DFT results

At the transition-state theory on optB88-vdW//r²SCAN+rVV10 (no better than guessing on published processes) level, the initial uptake of RuO4 after the inhibitor trimethoxy(phenyl)silane (100 Pa; a full layer wherever it stays) on bare TiN(100) versus amorphous SiO2 with 4.1 OH per nm² (precursor at 10 Pa) (remark: r2SCAN+rVV10 missed its lab check on sticking probabilities; first steps on ideal surfaces, not a film's selectivity; one patch of a glass that a learned potential made; the limits are for a further step that takes 1 s or no time; the slab has a lower form; this approach missed its lab check on selectivity; uptake on TiN(100) may be too high) shows a lower limit of log10 of the uptake rate on TiN(100) over that on SiO$_{2}$ at 150 °C of 10.1 and an upper limit of lg(R_TiN(100)/R_SiO$_{2}$) at T = 150 °C of 22.2.